Computed values

| crystal | symmetry | case | functional | remark | result |
|---|---|---|---|---|---|
| the gas-phase reaction GaMe2(OiPr) → GaHMe2 + Me2CO | - | - | CCSD(T)//PBE0-D3(BJ) | not checked against measurements; the saddle lies below the separated products | single-step enthalpy barrier at 298 K 121.9 kJ mol⁻¹ |
| V_N near the Si₂N₂O/Si(001) interface | - | 3.2 Å into the amorphous Si2N2O from interface 2, at a site bonded to 3 Si | HSE06 | one site in one model | total spin magnetisation in charge state 0 1 μB; R_min(Si-Si) across the vacancy (charge 0) 2.50 Å; max. Hirshfeld spin per atom (Si, q = 0) 0.45 μB |
| reaction Ti(N(CH3)2)2Cl2* → Ti(CH3NCH2)(N(CH3)2)Cl2* + H* on Al-terminated Al3Ti(110) | - | - | harmonic transition-state theory on optB88-vdW//rev-vdW-DF2 | the same calculation in rev-vdW-DF2 missed its lab check on barriers | decadic logarithm of the forward rate coefficient in s⁻¹ at 200 °C -2.8; decadic logarithm of the forward rate coefficient in s⁻¹ at 300 °C 0.0; decadic logarithm of the forward rate coefficient in s⁻¹ at 400 °C 2.0; lg(k_rev/s⁻¹) at 300 °C, site-normalised, unit coverages 3.2; log10 of the probability of reaction per surface impingement from the gas at 300 °C -2.8 |
| Cu(111) (clean) vs. a-SiO₂ (4.1 OH nm⁻²) | - | initial uptake of Hf(NO3)4 after the inhibitor aniline (100 Pa; a layer with a one-molecule gap in each cell wherever it stays), precursor at 10 Pa | transition-state theory on r²SCAN+rVV10 (no better than guessing on published processes) | this method missed its lab check on sticking probabilities; first steps on ideal surfaces, not a film's selectivity; one patch of a glass that a learned potential made; the slab has a lower form; this approach missed its lab check on selectivity; uptake on Cu(111) is rough | log10 of the uptake rate ratio of Cu(111) to SiO₂ at 250 °C -11.7; log10 of the uptake rate ratio of Cu(111) to SiO₂ at 350 °C 3.2 |
| NiAl | Pm3̄m | unsupported nanowire of diameter 0.42 nm with its axis along [111], made, 6 atoms per repeat, as Al3Ni3, 300 K, current along the wire | r2SCAN | not checked against measurements | G_ball 3.01 G₀; ballistic conductance per unit area 1.65 ×10¹⁵ S/m²; per-area ballistic conductance ratio (G/A)/(G/A)_bulk 1.52; CRTA conductivity divided by the bulk value at identical τ 1.63 |
| amorphous In-Ga-O with In:Ga = 1:1 | - | H atom (neighbours In at 1.95 Å (which has 5 O); nearest O at 2.05 and 2.26 Å) with the most spin in its sphere at interstitial H (charge 0; as H on metal; nearest metals In at 1.9 Å, Ga at 2.3 Å, In at 2.5 Å, Ga at 2.9 Å and In at 3.1 Å) | HSE06 on r²SCAN geometries | a learned potential made the glass; the structure isn't a minimum in HSE06; this form is never the stable one in HSE06 | local s spin magnetization inside the PAW sphere 0.256 electrons |
| Al(CH₃)₂F* → Al(CH₃)₂* + F* on Mo(321) | - | - | rev-vdW-DF2 | - | Al-F bond length in the transition state (breaking bond) 2.45 Å; imaginary frequency of the transition state (magnitude, rigid slab) 139 cm-1; q_Bader(ads) at the TS -0.41 e; ZPE difference between transition state and initial state 0.00 eV |
| CH₃CH₂C(ads) on Si-terminated MoSi₂(112), tetragonal phase | - | - | RPBE//rev-vdW-DF2 | the same calculation in rev-vdW-DF2 missed its lab check | formation energy referenced to gas-phase CH₄ and H₂ 2.83 eV |